{"compound": "CaBaS2", "space_group": "No. 227", "method": "r2SCAN", "density [g/cm³]": 3.60, "energy above competing phases [meV/atom]": 52, "cohesive energy [eV/atom]": 4.90}
{"compound": "FLiBe", "space_group": "No. 148", "method": "r2SCAN+rVV10", "density [g/cm³]": 2.22, "energy above competing phases [meV/atom]": 9, "cohesive energy [eV/atom]": 4.87}
{"compound": "Zr3LaN5", "space_group": "No. 160", "method": "r2SCAN", "density [g/cm³]": 6.58, "energy above competing phases [meV/atom]": 122, "cohesive energy [eV/atom]": 6.68}
{"compound": "CuWSi", "space_group": "No. 63", "method": "r2SCAN", "density [g/cm³]": 12.15, "energy above competing phases [meV/atom]": 111, "cohesive energy [eV/atom]": 5.56, "states at Fermi level [per eV per atom]": 0.34}